Relaxed structures from a DFT study of these cases:
- H2 adsorbed on a full inhibitor layer of ethanol (bound by EtOH → C2H5O* + H*; 5.1 per nm²) on bare C54-TiSi2(001)
- the reaction C2H5O* + H2 → EtOH + H* at a full inhibitor layer of ethanol (bound by EtOH → C2H5O* + H*; 5.1 per nm²) on bare C54-TiSi2(001)

They can include metastable forms and reference structures, such as a clean host or a free molecule. Learned potentials proposed many of the starting structures, and made any amorphous part.

A slab (C16H50O8Si64Ti32), relaxed in r2SCAN+rVV10 with the first 48 atoms held:
170
Lattice="12.5473 0 0 -1.763 12.492 0 0 0 27.5" pbc="T T F"
Si 4.962 0.254 6
Ti 2.242 0.781 6
Si 12.07 1.307 6
Si 9.447 1.816 6
Ti 6.727 2.342 6
Si 4.008 2.869 6
Si 1.384 3.377 6
Ti 11.212 3.904 6
Si 8.493 4.43 6
Si 5.869 4.939 6
Ti 3.15 5.465 6
Si 0.43 5.992 6
Si 10.354 6.5 6
Ti 7.634 7.027 6
Si 4.915 7.553 6
Si 2.292 8.062 6
Ti -0.428 8.588 6
Si 9.4 9.115 6
Si 6.776 9.623 6
Ti 4.057 10.15 6
Si 1.338 10.676 6
Si -1.286 11.184 6
Ti 8.542 11.711 6
Si 5.822 12.238 6
Ti 0 0 8.127
Si 9.828 0.527 8.127
Si 7.204 1.035 8.127
Ti 4.485 1.562 8.127
Si 1.765 2.088 8.127
Si 11.689 2.596 8.127
Ti 8.97 3.123 8.127
Si 6.25 3.65 8.127
Si 3.627 4.158 8.127
Ti 0.907 4.684 8.127
Si 10.735 5.211 8.127
Si 8.112 5.719 8.127
Ti 5.392 6.246 8.127
Si 2.673 6.773 8.127
Si 0.049 7.281 8.127
Ti 9.877 7.808 8.127
Si 7.158 8.334 8.127
Si 4.534 8.842 8.127
Ti 1.815 9.369 8.127
Si -0.905 9.896 8.127
Si 9.019 10.404 8.127
Ti 6.299 10.931 8.127
Si 3.58 11.457 8.127
Si 0.956 11.965 8.127
Si 0.908 8.318 10.246
Ti 8.101 9.361 10.243
Si 9.849 11.449 10.247
Si 7.222 11.974 10.248
Ti 4.524 12.485 10.232
Si 3.599 0.52 10.314
Si 0.93 1.051 10.27
Ti 10.751 1.579 10.312
Si 8.004 2.057 10.262
Si 5.372 2.608 10.287
Ti 2.676 3.151 10.307
Si -0.04 3.65 10.259
Si 9.927 4.191 10.268
Ti 7.175 4.656 10.333
Si 4.451 5.207 10.287
Si 1.846 5.719 10.274
Ti 11.655 6.278 10.317
Si 8.931 6.755 10.258
Si 6.316 7.279 10.269
Ti 3.618 7.775 10.337
Si 10.796 8.871 10.28
Si 5.406 9.867 10.269
Si 2.731 10.402 10.264
Ti 0.025 10.964 10.339
Si 11.321 0.159 12.288
Si 6.008 1.355 12.312
Si 2.966 1.735 12.342
Si -0.384 4.843 12.3
Si 6.624 6.105 12.327
Si 8.603 7.971 12.305
Si 3.071 9.199 12.312
Si 0.408 9.453 12.29
Si 7.599 10.752 12.283
Si 5.01 11.112 12.286
Si 10.255 2.942 12.463
Si 7.686 3.296 12.486
Si 2.252 4.505 12.494
Si 4.052 6.408 12.549
Si 11.167 7.598 12.521
Ti 8.564 0.706 12.588
Ti 0.4 2.321 12.613
Ti 4.928 3.887 12.618
Ti 9.398 5.474 12.582
Ti 1.352 7.035 12.597
Ti 5.887 8.645 12.593
Ti 10.255 10.117 12.588
Ti 2.392 11.697 12.634
Si -0.444 12.293 12.564
H 5.253 0.669 13.474
H 3.806 2.335 13.474
H 10.304 2.602 13.931
H 2.207 4.015 13.922
H 7.574 3.568 13.96
H 3.973 6.83 13.993
H 11.243 7.264 13.983
H -0.406 11.893 14.005
O 8.52 0.724 14.382
O 0.295 2.271 14.406
O 5.071 4.084 14.409
O 9.37 5.367 14.377
O 1.292 7.037 14.387
O 5.761 8.831 14.39
O 10.252 10.049 14.379
O 2.109 11.561 14.41
H 4.284 10.01 15.167
H 11.163 0.407 15.307
H 2.416 1.096 15.422
H -0.683 5.575 15.424
H 5.622 5.778 15.399
H 6.436 2.001 15.465
H 8.027 9.162 15.527
C 5.215 9.516 15.484
H 8.254 4.232 15.633
C 5.238 4.769 15.613
C 8.339 1.025 15.729
C -0.202 2.161 15.704
C 9.049 4.992 15.678
C 0.845 7.061 15.707
C 10.121 9.615 15.696
C 1.698 11.726 15.73
H 6.327 0.272 15.823
H 11.488 2.843 15.804
H 3.191 5.394 15.778
H 0.142 7.899 15.821
H 10.445 8.566 15.751
H 5.914 10.307 15.791
H 0.229 0.062 15.936
H 4.108 1.289 15.896
H 0.875 4.921 15.945
H 0.782 11.135 15.887
C 11.925 0.739 16.016
H 8.899 1.943 15.959
H 7.77 6.694 15.981
C 3.206 0.695 16.059
C 6.869 1.191 16.057
H 9.925 4.52 16.144
C 0.177 5.75 16.074
H 8.376 10.801 16.101
H 5.998 4.246 16.211
C 8.687 9.756 16.163
H 8.776 0.217 16.333
H 4.237 7.792 16.315
H 10.799 10.204 16.33
H 0.571 2.502 16.406
C 3.927 4.849 16.372
H 1.703 7.26 16.365
H 2.471 11.31 16.392
C 8.591 6.187 16.491
H 3.538 3.848 16.568
H 9.407 6.899 16.62
C 4.939 8.565 16.632
H 11.514 0.675 17.028
H 5.861 8.081 16.962
H 2.903 0.799 17.104
H 6.734 1.418 17.118
H -0.163 5.769 17.113
H 8.58 9.416 17.197
H 4.068 5.366 17.324
H 8.249 5.867 17.479
H 4.508 9.105 17.478
H -0.961 8.411 18.317
H 11.067 7.983 18.63

A slab (C16H50O8Si64Ti32), relaxed in r2SCAN+rVV10 with the first 48 atoms held:
170
Lattice="12.5473 0 0 -1.763 12.492 0 0 0 27.5" pbc="T T F"
Si 4.962 0.254 6
Ti 2.242 0.781 6
Si 12.07 1.307 6
Si 9.447 1.816 6
Ti 6.727 2.342 6
Si 4.008 2.869 6
Si 1.384 3.377 6
Ti 11.212 3.904 6
Si 8.493 4.43 6
Si 5.869 4.939 6
Ti 3.15 5.465 6
Si 0.43 5.992 6
Si 10.354 6.5 6
Ti 7.634 7.027 6
Si 4.915 7.553 6
Si 2.292 8.062 6
Ti -0.428 8.588 6
Si 9.4 9.115 6
Si 6.776 9.623 6
Ti 4.057 10.15 6
Si 1.338 10.676 6
Si -1.286 11.184 6
Ti 8.542 11.711 6
Si 5.822 12.238 6
Ti 0 0 8.127
Si 9.828 0.527 8.127
Si 7.204 1.035 8.127
Ti 4.485 1.562 8.127
Si 1.765 2.088 8.127
Si 11.689 2.596 8.127
Ti 8.97 3.123 8.127
Si 6.25 3.65 8.127
Si 3.627 4.158 8.127
Ti 0.907 4.684 8.127
Si 10.735 5.211 8.127
Si 8.112 5.719 8.127
Ti 5.392 6.246 8.127
Si 2.673 6.773 8.127
Si 0.049 7.281 8.127
Ti 9.877 7.808 8.127
Si 7.158 8.334 8.127
Si 4.534 8.842 8.127
Ti 1.815 9.369 8.127
Si -0.905 9.896 8.127
Si 9.019 10.404 8.127
Ti 6.299 10.931 8.127
Si 3.58 11.457 8.127
Si 0.956 11.965 8.127
Si 0.899 8.32 10.25
Ti 8.099 9.364 10.24
Si 9.848 11.452 10.248
Ti 4.526 12.485 10.239
Si 3.603 0.514 10.299
Si 0.926 1.061 10.28
Ti 10.755 1.58 10.319
Si 8.002 2.056 10.264
Si 5.382 2.606 10.286
Ti 2.687 3.138 10.266
Si -0.024 3.65 10.273
Si 9.927 4.189 10.268
Ti 7.176 4.655 10.332
Si 4.456 5.199 10.283
Si 1.824 5.726 10.264
Ti 11.641 6.284 10.305
Si 8.925 6.766 10.258
Si 6.31 7.284 10.266
Si 10.794 8.876 10.281
Si 5.401 9.867 10.271
Si 2.728 10.401 10.27
Ti 0.02 10.968 10.346
Si 7.221 11.976 10.259
Ti 3.612 7.772 10.35
Si 11.321 0.15 12.299
Si 5.991 1.348 12.325
Si 2.972 1.731 12.312
Si -0.446 4.874 12.296
Si 6.628 6.111 12.318
Si 8.603 7.985 12.309
Si 3.063 9.199 12.321
Si 0.418 9.454 12.294
Si 7.598 10.742 12.293
Si 5.005 11.107 12.294
Si 2.277 4.493 12.387
Si 10.249 2.941 12.466
Si 7.663 3.291 12.495
Si 11.171 7.598 12.51
Ti 8.556 0.705 12.604
Ti 4.899 3.862 12.625
Ti 9.377 5.479 12.572
Si 4.084 6.402 12.565
Ti 1.344 7.02 12.609
Ti 5.88 8.641 12.6
Ti 10.264 10.116 12.595
Ti 2.377 11.686 12.624
Si -0.457 12.307 12.571
Ti 0.456 2.382 12.669
H 3.81 2.374 13.433
H 5.24 0.666 13.487
H 1.834 3.689 13.633
H 10.29 2.584 13.926
H 7.563 3.603 13.959
H 3.945 6.731 14.019
H 11.271 7.235 13.965
H -0.367 11.958 14.021
O 8.474 0.651 14.395
O 0.232 2.21 14.45
O 5.02 4.041 14.412
O 9.447 5.422 14.36
O 1.274 7.014 14.404
O 5.723 8.771 14.395
O 10.305 10.014 14.39
O 2.143 11.487 14.423
H 0.567 10.358 15.094
H 10.946 0.438 15.296
H 4.671 10.261 15.306
H 6.937 6.623 15.476
H 8.144 8.931 15.485
C 1.509 10.798 15.462
H 6.04 0.269 15.559
H 0.77 4.737 15.641
H 3.451 8.093 15.648
C 5.21 9.337 15.567
C 8.184 0.461 15.748
H 6.622 1.93 15.748
H 2.832 3.092 15.66
H 10.94 5.031 15.68
C 9.863 5.253 15.678
C 0.826 6.887 15.717
H -0.263 7.036 15.729
H 10.59 8.454 15.663
C 10.211 9.485 15.678
H 10.796 12.34 15.702
C -0.185 1.995 15.762
H 9.221 3.205 15.815
C 4.754 4.067 15.779
H 2.151 9.964 15.773
H 4.187 1.991 15.927
C 11.806 0.597 15.95
H 11.598 2.745 16.012
H 4.356 5.06 16.032
H 6.565 11.893 15.992
C 6.771 0.898 16.072
C 3.783 2.973 16.181
H 9.723 6.203 16.214
H 7.097 6.5 16.193
C 8.776 9.511 16.16
H 6.048 9.615 16.218
H 8.407 10.539 16.182
H 2.368 0.067 16.306
H 8.906 1.035 16.343
H 5.703 3.957 16.32
H 2.261 5.401 16.317
C 1.179 5.525 16.279
H 1.271 7.686 16.326
C 4.284 8.378 16.292
H 10.86 10.068 16.346
H 0.668 2.164 16.435
C 9.097 4.139 16.366
H 8.032 4.369 16.404
H 4.818 7.471 16.578
C 1.23 11.723 16.63
H 11.49 0.453 16.987
H 2.16 12.127 17.033
H 6.591 0.838 17.149
H 3.89 8.852 17.195
H 8.699 9.088 17.165
H 3.598 3.007 17.258
H 0.776 5.407 17.288
H 9.466 4.002 17.386
H 0.709 11.185 17.427

A slab (C16H48O8Si64Ti32), relaxed in r2SCAN+rVV10 with the first 48 atoms held:
168
Lattice="12.5473 0 0 -1.763 12.492 0 0 0 27.5" pbc="T T F"
Si 4.962 0.254 6
Ti 2.242 0.781 6
Si 12.07 1.307 6
Si 9.447 1.816 6
Ti 6.727 2.342 6
Si 4.008 2.869 6
Si 1.384 3.377 6
Ti 11.212 3.904 6
Si 8.493 4.43 6
Si 5.869 4.939 6
Ti 3.15 5.465 6
Si 0.43 5.992 6
Si 10.354 6.5 6
Ti 7.634 7.027 6
Si 4.915 7.553 6
Si 2.292 8.062 6
Ti -0.428 8.588 6
Si 9.4 9.115 6
Si 6.776 9.623 6
Ti 4.057 10.15 6
Si 1.338 10.676 6
Si -1.286 11.184 6
Ti 8.542 11.711 6
Si 5.822 12.238 6
Ti 0 0 8.127
Si 9.828 0.527 8.127
Si 7.204 1.035 8.127
Ti 4.485 1.562 8.127
Si 1.765 2.088 8.127
Si 11.689 2.596 8.127
Ti 8.97 3.123 8.127
Si 6.25 3.65 8.127
Si 3.627 4.158 8.127
Ti 0.907 4.684 8.127
Si 10.735 5.211 8.127
Si 8.112 5.719 8.127
Ti 5.392 6.246 8.127
Si 2.673 6.773 8.127
Si 0.049 7.281 8.127
Ti 9.877 7.808 8.127
Si 7.158 8.334 8.127
Si 4.534 8.842 8.127
Ti 1.815 9.369 8.127
Si -0.905 9.896 8.127
Si 9.019 10.404 8.127
Ti 6.299 10.931 8.127
Si 3.58 11.457 8.127
Si 0.956 11.965 8.127
Ti 8.097 9.367 10.243
Si 7.218 11.982 10.248
Ti 4.524 12.49 10.235
Si 3.601 0.512 10.306
Si 0.933 1.056 10.272
Ti 10.754 1.583 10.318
Si 8.005 2.061 10.268
Si 5.377 2.608 10.282
Ti 2.684 3.137 10.271
Si -0.023 3.651 10.269
Si 9.929 4.189 10.266
Ti 7.173 4.66 10.334
Si 4.459 5.201 10.289
Si 1.831 5.722 10.257
Ti 11.642 6.287 10.305
Si 8.928 6.763 10.256
Si 6.311 7.283 10.269
Ti 3.611 7.778 10.345
Si 0.905 8.319 10.252
Si 10.795 8.872 10.278
Si 5.401 9.872 10.271
Si 2.729 10.403 10.266
Si 9.85 11.452 10.254
Ti 0.018 10.969 10.354
Si 11.319 0.157 12.301
Si 5.994 1.363 12.316
Si 2.979 1.733 12.329
Si -0.44 4.876 12.291
Si 6.634 6.116 12.329
Si 8.609 7.98 12.301
Si 3.066 9.202 12.318
Si 0.414 9.452 12.298
Si 7.599 10.764 12.283
Si 5.01 11.118 12.291
Si 2.269 4.492 12.392
Si 10.258 2.95 12.462
Si 7.661 3.303 12.495
Si 11.172 7.598 12.52
Ti 8.558 0.717 12.596
Ti 0.465 2.395 12.639
Ti 4.902 3.889 12.616
Ti 9.388 5.487 12.568
Si 4.088 6.432 12.558
Ti 1.355 7.024 12.595
Ti 5.894 8.656 12.595
Ti 10.26 10.123 12.59
Ti 2.391 11.703 12.64
Si -0.465 12.307 12.586
H 5.245 0.667 13.479
H 3.8 2.378 13.457
H 1.813 3.646 13.622
H 10.239 2.628 13.93
H 7.586 3.591 13.97
H 3.934 6.819 14.003
H 11.25 7.254 13.978
H -0.412 11.958 14.042
O 8.48 0.782 14.394
O 0.152 2.289 14.425
O 5.028 4.106 14.406
O 9.334 5.444 14.354
O 1.291 7.13 14.391
O 5.763 8.836 14.393
O 10.26 10.132 14.383
O 2.09 11.567 14.413
H 4.221 9.945 15.149
H 6.291 2.038 15.361
H 11.626 3.697 15.43
H 5.531 5.785 15.448
H 0.215 8.568 15.353
H 8.234 11.454 15.448
H 2.343 1.074 15.461
H 7.777 7.277 15.51
C 5.19 9.534 15.468
C -0.12 2.964 15.616
C 5.121 4.779 15.625
C 0.908 7.745 15.586
C 8.288 1.292 15.679
H 8.742 2.294 15.729
H 3.063 5.409 15.657
C 8.987 5.502 15.7
H 5.837 10.386 15.719
C 10.155 10.531 15.714
C 1.712 11.748 15.742
H 4.057 1.334 15.824
H 10.708 11.473 15.839
H 6.364 0.363 15.933
H 0.774 3.53 15.917
H 8.137 4.825 15.87
H 9.476 7.588 15.897
H 0.819 11.135 15.936
C 6.815 1.353 16.031
H -0.621 6.304 16.027
H 8.159 9.768 15.978
C 3.187 0.715 16.053
C 8.631 6.923 16.094
H 1.8 8.186 16.055
C 8.699 10.709 16.098
H 5.831 4.239 16.267
C 3.761 4.863 16.295
H 9.828 5.13 16.301
H 8.822 0.651 16.394
H 11.143 1.414 16.367
H 4.352 7.788 16.405
H 10.636 9.774 16.35
H 2.516 11.367 16.388
H 3.362 3.861 16.468
C 0.244 6.751 16.52
C 12.009 1.99 16.699
C 5.003 8.625 16.666
H 0.938 5.954 16.792
H 0.271 1.294 16.925
H 5.96 8.225 17.005
H 2.947 0.832 17.114
H 6.682 1.698 17.06
H 8.612 11.038 17.137
H 8.379 6.977 17.156
H 3.84 5.379 17.256
H -0.09 7.25 17.433
H 4.545 9.177 17.491
H 11.743 2.525 17.615

A slab (C16H48O8Si64Ti32), relaxed in r2SCAN+rVV10 with the first 48 atoms held:
168
Lattice="12.5473 0 0 -1.763 12.492 0 0 0 27.5" pbc="T T F"
Si 4.962 0.254 6
Ti 2.242 0.781 6
Si 12.07 1.307 6
Si 9.447 1.816 6
Ti 6.727 2.342 6
Si 4.008 2.869 6
Si 1.384 3.377 6
Ti 11.212 3.904 6
Si 8.493 4.43 6
Si 5.869 4.939 6
Ti 3.15 5.465 6
Si 0.43 5.992 6
Si 10.354 6.5 6
Ti 7.634 7.027 6
Si 4.915 7.553 6
Si 2.292 8.062 6
Ti -0.428 8.588 6
Si 9.4 9.115 6
Si 6.776 9.623 6
Ti 4.057 10.15 6
Si 1.338 10.676 6
Si -1.286 11.184 6
Ti 8.542 11.711 6
Si 5.822 12.238 6
Ti 0 0 8.127
Si 9.828 0.527 8.127
Si 7.204 1.035 8.127
Ti 4.485 1.562 8.127
Si 1.765 2.088 8.127
Si 11.689 2.596 8.127
Ti 8.97 3.123 8.127
Si 6.25 3.65 8.127
Si 3.627 4.158 8.127
Ti 0.907 4.684 8.127
Si 10.735 5.211 8.127
Si 8.112 5.719 8.127
Ti 5.392 6.246 8.127
Si 2.673 6.773 8.127
Si 0.049 7.281 8.127
Ti 9.877 7.808 8.127
Si 7.158 8.334 8.127
Si 4.534 8.842 8.127
Ti 1.815 9.369 8.127
Si -0.905 9.896 8.127
Si 9.019 10.404 8.127
Ti 6.299 10.931 8.127
Si 3.58 11.457 8.127
Si 0.956 11.965 8.127
Si 0.908 8.319 10.246
Ti 8.102 9.361 10.244
Si 9.849 11.449 10.247
Si 7.222 11.973 10.248
Ti 4.525 12.484 10.231
Si 3.599 0.521 10.316
Si 0.931 1.05 10.269
Ti 10.751 1.579 10.312
Si 8.005 2.057 10.261
Si 5.372 2.607 10.288
Ti 2.675 3.15 10.308
Si -0.041 3.651 10.259
Si 9.927 4.191 10.269
Ti 7.176 4.656 10.332
Si 4.451 5.208 10.288
Si 1.846 5.718 10.274
Ti 11.655 6.277 10.318
Si 8.932 6.756 10.259
Si 6.316 7.279 10.268
Ti 3.617 7.776 10.337
Si 10.796 8.872 10.281
Si 5.406 9.867 10.269
Si 2.733 10.401 10.264
Ti 0.025 10.963 10.339
Si 11.321 0.159 12.289
Si 6.01 1.356 12.312
Si 2.963 1.736 12.344
Si -0.38 4.843 12.302
Si 6.626 6.104 12.326
Si 8.606 7.97 12.306
Si 3.073 9.199 12.312
Si 0.409 9.455 12.29
Si 7.6 10.753 12.284
Si 5.012 11.112 12.286
Si 10.254 2.942 12.463
Si 7.685 3.297 12.487
Si 2.248 4.502 12.496
Si 4.052 6.41 12.549
Si 11.166 7.599 12.523
Ti 8.563 0.706 12.588
Ti 0.397 2.319 12.611
Ti 4.931 3.89 12.616
Ti 9.4 5.475 12.581
Ti 1.353 7.035 12.594
Ti 5.889 8.645 12.593
Ti 10.257 10.117 12.589
Ti 2.393 11.695 12.634
Si -0.44 12.294 12.562
H 5.253 0.673 13.472
H 3.794 2.323 13.486
H 10.309 2.601 13.931
H 2.22 4.031 13.931
H 7.57 3.568 13.961
H 3.968 6.823 13.996
H 11.245 7.266 13.985
H -0.406 11.893 14.004
O 8.515 0.726 14.381
O 0.303 2.274 14.404
O 5.065 4.084 14.407
O 9.375 5.365 14.376
O 1.292 7.042 14.383
O 5.759 8.826 14.39
O 10.254 10.049 14.381
O 2.112 11.561 14.41
H 4.268 9.985 15.17
H 11.131 0.453 15.32
H 2.423 1.089 15.421
H 5.613 5.783 15.389
H 6.42 1.991 15.464
H -0.678 5.617 15.464
H 8.02 9.17 15.524
C 5.21 9.511 15.484
H 8.278 4.215 15.635
C 5.248 4.768 15.609
C 8.331 1.027 15.728
C -0.182 2.173 15.707
C 9.062 4.986 15.678
C 0.871 7.087 15.711
H 10.431 8.555 15.743
C 10.118 9.607 15.695
C 1.679 11.706 15.726
H 6.323 0.26 15.819
H 11.527 2.877 15.819
H 3.196 5.361 15.82
H 0.183 7.936 15.831
H 5.898 10.316 15.777
H 0.196 0.061 15.924
H 4.101 1.258 15.947
H 0.756 11.119 15.855
C 11.912 0.761 16.02
H 8.884 1.949 15.958
H 0.877 4.949 15.975
H 7.763 6.672 15.982
C 3.191 0.67 16.074
C 6.858 1.183 16.055
H 9.946 4.527 16.142
C 0.192 5.788 16.103
H 8.381 10.805 16.1
H 6.028 4.254 16.189
C 8.684 9.758 16.161
H 8.773 0.223 16.333
H 1.745 7.278 16.35
H 4.27 7.776 16.337
H 10.8 10.186 16.334
H 0.608 2.491 16.402
C 3.953 4.827 16.396
H 2.436 11.272 16.395
C 8.589 6.173 16.493
H 3.583 3.819 16.599
H 9.396 6.894 16.627
C 4.962 8.564 16.641
H 11.514 0.704 17.036
H 5.894 8.098 16.968
H 2.858 0.759 17.111
H 6.722 1.406 17.116
H -0.135 5.824 17.145
H 8.574 9.418 17.194
H 4.107 5.343 17.347
H 8.247 5.847 17.479
H 4.527 9.103 17.486

A slab (C14H44O7Si64Ti32), relaxed in r2SCAN+rVV10 with the first 48 atoms held:
161
Lattice="12.5473 0 0 -1.763 12.492 0 0 0 27.5" pbc="T T F"
Si 4.962 0.254 6
Ti 2.242 0.781 6
Si 12.07 1.307 6
Si 9.447 1.816 6
Ti 6.727 2.342 6
Si 4.008 2.869 6
Si 1.384 3.377 6
Ti 11.212 3.904 6
Si 8.493 4.43 6
Si 5.869 4.939 6
Ti 3.15 5.465 6
Si 0.43 5.992 6
Si 10.354 6.5 6
Ti 7.634 7.027 6
Si 4.915 7.553 6
Si 2.292 8.062 6
Ti -0.428 8.588 6
Si 9.4 9.115 6
Si 6.776 9.623 6
Ti 4.057 10.15 6
Si 1.338 10.676 6
Si -1.286 11.184 6
Ti 8.542 11.711 6
Si 5.822 12.238 6
Ti 0 0 8.127
Si 9.828 0.527 8.127
Si 7.204 1.035 8.127
Ti 4.485 1.562 8.127
Si 1.765 2.088 8.127
Si 11.689 2.596 8.127
Ti 8.97 3.123 8.127
Si 6.25 3.65 8.127
Si 3.627 4.158 8.127
Ti 0.907 4.684 8.127
Si 10.735 5.211 8.127
Si 8.112 5.719 8.127
Ti 5.392 6.246 8.127
Si 2.673 6.773 8.127
Si 0.049 7.281 8.127
Ti 9.877 7.808 8.127
Si 7.158 8.334 8.127
Si 4.534 8.842 8.127
Ti 1.815 9.369 8.127
Si -0.905 9.896 8.127
Si 9.019 10.404 8.127
Ti 6.299 10.931 8.127
Si 3.58 11.457 8.127
Si 0.956 11.965 8.127
Si 8.946 6.76 10.245
Si 0.903 8.324 10.249
Ti 4.519 12.49 10.23
Si 3.59 0.528 10.322
Si 0.939 1.039 10.262
Ti 10.751 1.567 10.32
Si 8.01 2.033 10.261
Si 5.368 2.615 10.297
Ti 2.678 3.152 10.334
Si -0.036 3.657 10.263
Si 9.937 4.182 10.261
Ti 7.198 4.639 10.322
Si 4.457 5.207 10.276
Si 1.846 5.736 10.286
Ti 11.656 6.275 10.317
Si 6.32 7.257 10.251
Ti 3.61 7.798 10.285
Si 10.799 8.866 10.284
Ti 8.089 9.369 10.272
Si 5.381 9.902 10.258
Si 2.712 10.426 10.254
Ti 0.022 10.967 10.342
Si 9.837 11.433 10.273
Si 7.247 11.95 10.264
Si 11.322 0.156 12.314
Si 6.015 1.369 12.312
Si -0.362 4.852 12.313
Si 6.693 6.073 12.3
Si 8.63 7.972 12.291
Si 3.106 9.223 12.293
Si 0.438 9.466 12.294
Si 5.015 11.137 12.292
Si 2.973 1.739 12.38
Si 4.132 6.511 12.428
Ti 5.82 8.563 12.415
Si 7.513 10.591 12.434
Si 10.273 2.934 12.456
Si 7.691 3.279 12.489
Si 2.225 4.506 12.526
Si 11.212 7.595 12.533
Ti 8.561 0.663 12.62
Ti 0.4 2.32 12.578
Ti 4.957 3.961 12.615
Ti 9.421 5.479 12.558
Ti 1.421 7.061 12.592
Ti 10.274 10.114 12.612
Ti 2.377 11.704 12.631
Si -0.436 12.303 12.572
H 5.229 0.716 13.465
H 3.732 2.313 13.565
H 4.615 7.563 13.646
H 7.01 9.56 13.647
H 10.318 2.601 13.925
H 7.623 3.59 13.96
H 2.326 4.164 13.987
H 11.324 7.264 13.996
H -0.403 11.897 14.017
O 9.376 5.461 14.344
O 8.502 0.79 14.411
O 0.364 2.412 14.373
O 5.089 4.143 14.413
O 1.438 7.188 14.387
O 10.277 10.125 14.405
O 2.13 11.573 14.409
H 5.946 5.785 15.275
H 6.287 2.038 15.352
H 11.868 3.826 15.395
H 0.405 8.631 15.387
H 2.337 1.007 15.493
H 8.424 11.619 15.526
C 0.049 3.022 15.587
C 5.353 4.899 15.557
H 3.45 5.911 15.553
H 7.907 7.324 15.585
C 1.109 7.809 15.595
C 8.29 1.309 15.69
H 8.732 2.317 15.731
C 9.161 5.574 15.714
C 10.288 10.575 15.725
C 1.758 11.711 15.745
H 9.628 7.674 15.773
H 10.921 11.474 15.776
H 6.373 0.364 15.928
H 4.032 1.315 15.893
H 0.888 11.064 15.932
C 6.813 1.358 16.026
H 0.958 3.492 15.988
H 8.344 4.893 15.995
H 2.019 8.253 16.021
C 3.182 0.659 16.09
H 11.153 1.525 16.125
H -0.407 6.379 16.111
C 8.824 7.006 16.088
H 5.97 4.297 16.239
H 10.063 5.238 16.244
C 4.064 5.32 16.237
H 8.265 9.992 16.201
C 8.883 10.891 16.198
H 8.825 0.684 16.415
H 10.75 9.805 16.358
H 2.58 11.345 16.375
H 3.49 4.442 16.54
C 12.025 2.013 16.564
C 0.487 6.817 16.559
H 0.217 1.248 16.805
H 1.189 6.013 16.788
H 2.921 0.737 17.149
H 6.669 1.704 17.053
H 4.282 5.921 17.123
H 8.683 7.098 17.167
H 8.907 11.307 17.208
H 11.721 2.508 17.49
H 0.206 7.315 17.49
